Simulation summary

With DFT-PBEsol, we obtain for a (010) slab of orthorhombic nickel monosilicide (NiSi) [Pmmn, no. 59] (9.8 Å thick film) a mean distance to the nearest neighbour of 2.310 Å, a distance between the film's outermost nuclei of 8.149 Å and a shortest distance between two atoms of 2.263 Å.
With DFT-PBEsol, we obtain for a (11-20) slab of trigonal Zn3STe2 [P3m1, no. 156] (8.3 Å thick film) a mean distance to the nearest neighbour of 2.434 Å, a distance between the film's outermost nuclei of 6.985 Å and a shortest distance between two atoms of 2.256 Å.
With DFT-PBE, we obtain for the (010) surface of ZrTiSi2 [Pmn21] (6.8 Å film) a mean distance to the nearest neighbour of 2.501 Å, a distance between the film's outermost nuclei of 5.193 Å and a shortest distance between two atoms of 2.416 Å.
With DFT-PBEsol, we obtain for a (11-20) slab of trigonal AuCuSn2 [P-3m1, no. 164] (4.2 Å thick film) a mean distance to the nearest neighbour of 2.603 Å, a distance between the film's outermost nuclei of 2.266 Å and a shortest distance between two atoms of 2.597 Å.
With DFT-PBE, we obtain for a (11-20) slab of trigonal TaSiC2 [P3m1, no. 156] (9.7 Å thick film) a mean distance to the nearest neighbour of 1.919 Å, a distance between the film's outermost nuclei of 8.272 Å and a shortest distance between two atoms of 1.813 Å.
With DFT-PBE, we obtain for a (100) slab of tetragonal TiVO4 [I-4m2, no. 119] (5.7 Å thick film) a mean distance to the nearest neighbour of 1.847 Å, a distance between the film's outermost nuclei of 4.585 Å and a shortest distance between two atoms of 1.748 Å.
With DFT-PBE, we obtain for a (100) slab of orthorhombic hafnium germanate (HfGeO4) [Cmmm, no. 65] (13.1 Å thick film) a mean distance to the nearest neighbour of 1.924 Å, a distance between the film's outermost nuclei of 12.72 Å and a shortest distance between two atoms of 1.801 Å.
Calculations on the (100) surface of LaCuOS [P4/nmm] (5.9 Å film) with DFT-r2SCAN yield a mean distance to the nearest neighbour of 2.258 Å, a distance between the film's outermost nuclei of 4.303 Å and a shortest distance between two atoms of 2.205 Å.
With DFT-PBE, we obtain for a (010) slab of orthorhombic TaW [Imma, no. 74] (9.1 Å thick film) a mean distance to the nearest neighbour of 2.731 Å, a distance between the film's outermost nuclei of 6.803 Å and a shortest distance between two atoms of 2.704 Å.
Calculations on a (11-20) slab of rhombohedral CoNiSi4 [R-3m, no. 166] (7.5 Å thick film) with DFT-PBEsol yield a mean distance to the nearest neighbour of 2.299 Å, a distance between the film's outermost nuclei of 5.753 Å and a shortest distance between two atoms of 2.274 Å.
With rev-vdW-DF2, we obtain for a 2D sheet of monoclinic SnPtSSe3 [C2/m, no. 12] (2 monolayers) a mean distance to the nearest neighbour of 2.513 Å, a height between the outermost atoms of 8.910 Å and a mean spacing of the layers of 5.778 Å.
Calculations on a (001) slab of cubic NbSeBr [F-43m, no. 216] (5.2 Å thick film) with DFT-PBEsol yield a mean distance to the nearest neighbour of 2.560 Å, a distance between the film's outermost nuclei of 3.127 Å and a shortest distance between two atoms of 2.493 Å.
With DFT-PBE, we obtain for the (11-20) surface of InGaAsBi [R3m] (4.5 Å film) a mean distance to the nearest neighbour of 2.579 Å, a distance between the film's outermost nuclei of 3.060 Å and a shortest distance between two atoms of 2.475 Å.
Calculations on a (110) slab of cubic sodium bismuthide (13.4 Å thick film) with DFT-PBEsol yield a mean distance to the nearest neighbour of 3.198 Å, a distance between the film's outermost nuclei of 11.33 Å and a shortest distance between two atoms of 3.116 Å.
With DFT-PBE, we obtain for a (001) slab of orthorhombic PtCo2Si6 [Immm, no. 71] (17.3 Å thick film) a mean distance to the nearest neighbour of 2.327 Å, a distance between the film's outermost nuclei of 15.42 Å and a shortest distance between two atoms of 2.266 Å.
With DFT (LDA), we obtain for a (11-20) slab of wurtzite boron nitride (3.8 Å thick film) a mean distance to the nearest neighbour of 1.448 Å, a distance between the film's outermost nuclei of 2.498 Å and a shortest distance between two atoms of 1.405 Å.